DFT results

With PBEsol, we obtain for Ca₂PdAuAl₂Ge₂ in Pm (remark: doubtful) a ΔH_mix relative to CaPdAlGe (R3m) and CaAuAlGe (R3m) of -13.62 meV atom⁻¹.

With PBEsol, we obtain for Ca₄PdAu₃Al₄Ge₄ in R3m (remark: doubtful) a ΔH_mix relative to CaPdAlGe (R3m) and CaAuAlGe (R3m) of -9.463 meV atom⁻¹.